First-principles data

r2SCAN shifted to the HSE06 gap predicts that K$_3$HgN$_5$O$_{11}$ (Pnma) has a refractive index at 589 nm (along a) of 1.67, a refractive index at 589 nm (along b) of 1.75 and a refractive index at 589 nm (along c) of 1.74. r2SCAN+rVV10 shifted to the HSE06 gap predicts that C11H13N2O5PZn (P21) has a refractive index at 589 nm (at 27° from a) of 1.69, a refractive index at 589 nm (along b) of 1.74 and a refractive index at 589 nm (at 36° from c) of 1.87. r2SCAN shifted to the HSE06 gap predicts that FeMnLa$_3$S$_7$ (P6$_3$) has a refractive index at 589 nm (across c) of 2.82 and a refractive index at 589 nm (along c) of 2.78. r2SCAN shifted to the HSE06 gap with spin–orbit coupling predicts that BiBr$_2$F (Immm) has a refractive index at 589 nm (along a) of 2.79, a refractive index at 589 nm (along b) of 1.96 and a refractive index at 589 nm (along c) of 2.60. r2SCAN shifted to the HSE06 gap gives fergusonite NbSmO$_4$ a refractive index at 589 nm (along b) of 2.08, a refractive index at 589 nm (nearly perpendicular to the bc plane) of 2.12 and a refractive index at 589 nm (at 7° from c) of 2.19. r2SCAN+rVV10 shifted to the HSE06 gap gives PtH$_2$Br$_4$ (P$\bar{1}$) a refractive index at 589 nm (at 5° from a) of 2.02, a refractive index at 589 nm (nearly perpendicular to the ab plane) of 2.13 and a refractive index at 589 nm (at 6° from b) of 2.35. r2SCAN shifted to the HSE06 gap gives RbBS$_3$ (P2$_1$/c) a refractive index at 589 nm (along a) of 1.94, a refractive index at 589 nm (along b) of 1.99 and a refractive index at 589 nm (perpendicular to the ab plane) of 2.24. r2SCAN shifted to the HSE06 gap gives MoTi$_3$Bi$_6$O$_{18}$ (P1) a refractive index at 589 nm (at 45° from c) of 2.48, a refractive index at 589 nm (at 44° from b) of 2.52 and a refractive index at 589 nm (at 6° from a) of 2.57. r2SCAN+rVV10 shifted to the HSE06 gap predicts that K2PbI2F2 (I4/mmm) has a refractive index at 589 nm (across c) of 1.84 and a refractive index at 589 nm (along c) of 2.20. r2SCAN+rVV10 shifted to the HSE06 gap gives CeNaCsSe$_3$ (P2$_1$/m) a refractive index at 589 nm (at 25° from a) of 2.47, a refractive index at 589 nm (at 43° from c) of 3.03 and a refractive index at 589 nm (along b) of 3.19. r2SCAN shifted to the HSE06 gap predicts that orthorhombic Nb$_2$BaO$_6$ (C222$_1$) has a refractive index at 589 nm (along a) of 2.26, a refractive index at 589 nm (along b) of 2.25 and a refractive index at 589 nm (along c) of 2.17. r2SCAN+rVV10 shifted to the HSE06 gap predicts that BiBa$_4$AsI$_2$ (P2/m) has a refractive index at 589 nm (along b) of 2.79, a refractive index at 589 nm (along c) of 2.83 and a refractive index at 589 nm (perpendicular to the bc plane) of 2.88. r2SCAN shifted to the HSE06 gap gives KB$_3$H$_8$ (Cmcm) a refractive index at 589 nm (along a) of 1.58, a refractive index at 589 nm (along b) of 1.64 and a refractive index at 589 nm (along c) of 1.67. r2SCAN shifted to the HSE06 gap gives WPtCuO$_6$ (Pc) a refractive index at 589 nm (nearly perpendicular to the bc plane) of 2.87, a refractive index at 589 nm (along b) of 2.96 and a refractive index at 589 nm (at 6° from c) of 3.19. r2SCAN shifted to the HSE06 gap predicts that HgCu$_2$SiSe$_2$S$_2$ (C2) has a refractive index at 589 nm (at 38° from a) of 3.03, a refractive index at 589 nm (along b) of 3.17 and a refractive index at 589 nm (at 11° from c) of 3.16. r2SCAN+U shifted to the HSE06 gap predicts that CoRuF6 (R-3) has a refractive index at 589 nm (across c) of 1.79 and a refractive index at 589 nm (along c) of 1.81.